Formula  Case  Method  Remark  Infrared band strength per cell for out-of-plane polarisation [km/mol]
alpha-cristobalite SiO₂ (101) surface carrying 4.9 × 10¹⁴ single silanols/cm²  band of the C-C stretch of CH3 bonded to C (mixed with the N-C stretch of CH2 bonded to C and N; rock of CH3 bonded to C; the lower in wavenumber of 2 such; one mode per cell) at the reacting site before the step O-Hf(NEtMe)(OH)2* + H2O → O-Hf(OH)3* + HNEtMe (earlier: Hf(NEtMe)4 binds at O-H and loses NEtMe as HNEtMe, then H2O replaces the grafted group's NEtMe with OH, releasing HNEtMe (twice)), in-plane cell area of 1.6 nm²  rev-vdW-DF2  not checked against measurements  23